DFT results

[ωB97X-D3(BJ)] gaseous Ta(NtBu)(NH2)2⁺, singlet, cation of: diamido(tert-butylimido)tantalum: length of the shortest bond between central Ta and ligand N = 1.725 Å, longest center-to-ligand Ta–N distance = 1.947 Å, min ∠N-Ta-N = 104 degrees, largest N–Ta–N bond angle = 112 degrees
[ωB97X-D3(BJ)] gaseous Ta(NMe2)5⁺, doublet, cation of: pentakis(dimethylamido)tantalum (PDMAT): length of the shortest bond between central Ta and ligand N = 1.965 Å, longest center-to-ligand Ta–N distance = 2.323 Å, min ∠N-Ta-N = 79 degrees, largest N–Ta–N bond angle = 172 degrees